Simulation summary

[mBJ] K4CuAgSb2 (C2/m): hole mass (harmonic mean over directions) = 2.065 m_e